Calculated properties

| formula | symmetry | system | theory | remark | result |
|---|---|---|---|---|---|
| MoW$_{2}$O$_{9}$ | No. 65 | - | GGA-PBEsol | doubtful: the gap is so narrow that the bands may be inverted | hole mass (harmonic mean over directions) 1.854 m_e |
| GaAlInYO$_{6}$ | No. 146 | (0001) biaxial strain, ε$_{∥}$ = +1%, ε$_{⊥}$ = 0 | r²SCAN | doubtful | hole mass (harmonic mean over directions) 2.112 m_e |
| SnHfS$_{4}$ | No. 164 | uniaxial strain ε = -1.6% along [11-20] | r2SCAN+D3(BJ) | doubtful | hole mass (harmonic mean over directions) 0.402 m_e |
| orthorhombic NaBF$_{4}$ | - | - | r²SCAN | doubtful | hole mass (harmonic mean over directions) 6.040 m_e |
| MnCdSeTe | No. 160 | - | PBE+U | not the ground state | hole mass (harmonic mean over directions) 0.188 m_e; largest spin moment on one atom 4.583 μB |
| AlGa$_{2}$InAs$_{4}$ | No. 6 | uniaxial strain ε = +0.8% along [010] | GGA-PBEsol | - | hole mass (harmonic mean over directions) 0.083 m_e; energy relative to the unstrained cell 0.435 meV/atom; uniaxial stress, positive in tension 0.772 GPa |
| SnWO5 | Pm | +1.5% biaxial strain in the (001) plane, other dimensions held | GGA-PBEsol | doubtful | hole mass (harmonic mean over directions) 2.117 m_e; energy relative to the unstrained cell 7.203 meV/atom |
| sapphire (Al$_{2}$O$_{3}$) | - | - | MS2 | doubtful | hole mass (harmonic mean over directions) 1.061 m_e |